Computed values

amorphous SiO2 with 4.1 OH per nm², reaction Ru(PhEt)(Et-chd) → Ru(PhEt)* + Et-chd (Ru(PhEt)(Et-chd) = (1-ethyl-1,4-cyclohexadiene)(ethylbenzene)ruthenium) at a full inhibitor layer of bis(dimethylamino)dimethylsilane (bound by SiMe2(NMe2)2 + H* → SiC4H12N* + C2H7N; 2.1 per nm²), 1.45 nm² cell by optB88-vdW//r2SCAN+rVV10 (remark: not checked against measurements; from a constrained structure, not a true saddle; one patch of a glass that a learned potential made; the slab has a lower form; the true top may be higher) => transition-state energy relative to the separated reactants 1.81 eV, reaction barrier from the adsorbed state 3.02 eV, ΔE‡ shift of the TS level by the inhibitor (inhibited − uninhibited, best site on each) 1.83 eV